DFT results

Formula & Case & Method & Remark & C_Q(¹⁷O) [MHz] & Asymmetry parameter η of the electric field gradient tensor \\
\hline
a-InGaZnO$_{4}$ (low density, 5.53 g/cc) & O atom (bonded to 2 In and 1 Zn; 2.87 Å from the defect) at an O vacancy holding one H (charge +1; as H on metal; the missing O was bonded to 2 In and 1 Ga; nearest metals In at 2.0 Å, In at 2.2 Å, Ga at 2.9 Å, Ga at 3.1 Å and Zn at 3.2 Å) & DFT-r2SCAN & such values missed their lab check; a learned potential made the glass & 5.75 & 0.25 \\